Simulation summary

Ge on Al's site next to Li on Al's site in wurtzite AlN (P63mc) (charge +1, spin 1, about C1 symmetry, nucleus: N with 3 Al at 1.89 to 1.92 Å and 1 Li at 2.17 Å, with the most spin) was studied in PBEsol on HSE06 geometries (remark: the ground state is unsure), where its ¹⁴N Fermi contact hyperfine constant equals 6.55 MHz, its dipolar hyperfine coupling T of ¹⁴N (A∥ = A_iso + 2T) equals 13.6 MHz, its quadrupolar coupling constant CQ for nitrogen-14 equals 4.30 MHz and its Voronoi spin population of the atom equals 0.596 electrons.